## tetragonal Zr2CN in P4/mmm, (110) surface plane, 11.5 Å thick
DFT-LDA results
vacuum work function: 3.22 eV